At the r²SCAN molecular dynamics level, the recoil ejection of WF from the surface of (110)-oriented tungsten with 1.2 × 10¹⁴ fluorine atoms/cm² added to its bare surface (outward-normal kick to the whole WF group incl. shared ligands, 10 W-W and 1 F-W bonds to the surface, W 1.62 Å below the highest atom, 0.85 nm² cell, 0 K, single trajectory at 11.43 eV recoil) shows a greatest force pulling the WF back of 4.79 eV/Å, a rise of the WF at the greatest force of 1.78 Å, an angle of its flight from the normal (as the WF comes clear) of 16 degrees, a kinetic energy of its lateral motion (as the WF comes clear) of 0.04 eV, a kinetic energy of its rotation and vibration (as the WF comes clear) of 0.19 eV and a kinetic energy of the slab (as the WF comes clear) of 0.55 eV.